Computed values

crystal & case & functional & remark & log10 of the uptake rate on TiSi2(001) over that on HfO2 (250 °C) & log10 of the uptake rate on TiSi2(001) over that on HfO2 (400 °C) & log10 of the uptake rate on TiSi2(001) over that on HfO2 (550 °C) \\
\hline
bare C54-TiSi2(001) versus amorphous HfO2 with 6.7 OH per nm² & initial uptake of MoO2Cl2 with no inhibitor, precursor at 10 Pa & transition-state theory on optB88-vdW//r2SCAN+rVV10 (no better than guessing on published processes) & r2SCAN+rVV10 missed its lab check on sticking probabilities; first steps on ideal surfaces, not a film's selectivity; one patch of a glass that a learned potential made; the slab has a lower form; this approach missed its lab check on selectivity; uptake on TiSi2(001) may be too high & 0.0 & 0.0 & 0.1 \\